[OFR2] CaZnO₂ (P4/mmm, No. 123): average volume per atom = 12.1 Å³ per atom
[SCAN+rVV10] YGaH₆ (R3̄m, No. 166), (0001) plane strained biaxially by +2%: electronic density of states near the Fermi level (within about 0.2 eV) = 0.069 states/eV per atom, strain energy = 3.226 meV atom⁻¹, ⟨σ_∥⟩ (tension positive) = 3.525 GPa
[DFT-r2SCAN] ScInN₂ (P4/nmm, No. 129), (001) plane strained biaxially by -0.75%: lattice parameter a = 3.221 Å, c-axis length = 9.240 Å, ρ_calc = 6.505 g/cm3, mean NN distance = 2.245 Å, shortest N–X distance (X in the first shell) = 2.212 Å, maximum distance from N to its first-shell neighbors = 2.363 Å
[BEEF-vdW] Ti₃Ru₃IrRh₂Al₃ (Imm2, No. 44): formation enthalpy = -0.97 eV/atom
[DFT-r2SCAN] SrLaGe₄ (I4̄m2, No. 119): average volume per atom = 24.7 Å³ per atom
[DFT (LDA)] CuGaSeS (I212121): formation enthalpy = -0.57 eV/atom
[DFT-PBEsol] Fe₅Sn (Cmmm, No. 65), lattice fixed to that of Fe₅Ge (remark: doubtful: it relaxed to a cell whose proportions differ from the given one's by over 8%): magnetization M = 1.43 μB/atom
[mBJ] BaZrAsPO8 (Cm), -1.6% biaxial strain in the (001) plane: calculated smallest direct gap = 5.347 eV
[DFT-PBEsol] PbCd2SeTe2 (Cm): orientationally averaged effective hole mass (harmonic average) = 0.615 m₀
[PET-OMAD-S (machine-learned potential)] Ti₃Cu₂ (I4/mmm, No. 139) (remark: without LO-TO splitting): ω_max(Γ) = 283 cm^-1
[DFT-PBEsol] NbNiCo₄ (F4̄3m, No. 216): magnetization M = 0.62 μB/atom
[AM05+SOC] SnPbGe₂ (Pmc2₁, No. 26), (001) plane strained biaxially by -0.8%: calculated bandgap energy = 0.00 eV
[DFT-PBEsol] Ti₄AuIn₃ (P4/mmm, No. 123), lattice fixed to that of Zr₄AuIn₃ (remark: doubtful): λ_ep = 0.350
[DFT-HSE06] Ga₂Al₂N₃Sb (C2, No. 5) (remark: without LO-TO splitting): ω_max(Γ) = 628 cm^-1
[r²SCAN+D3(BJ)] Y₂SeS₂ (C2/m, No. 12): orientationally averaged effective hole mass (harmonic average) = 0.579 m₀
[DFT-PBEsol] Ca₂AuZn₃ (R3̄m, No. 166): incompressibility = 66 GPa